Computed values

We ran SCAN+rVV10 on W substituting for Ca in CaGe2O5 (P-1) (1 in 4) (remark: doubtful: the moment doesn't fit the electron count, so bands are partly filled on this k-mesh) and found that its net μ_spin per cell is 3.087 μB and its maximum local spin moment is 2.267 μB.
We ran BEEF-vdW on a neutral Zn vacancy (site 1 of 3) in Cd2Zn3SSe4 (R3m) (30-atom cell) (remark: doubtful) and found that its net μ_spin per cell is 0.468 μB and its maximum local spin moment is 0.073 μB.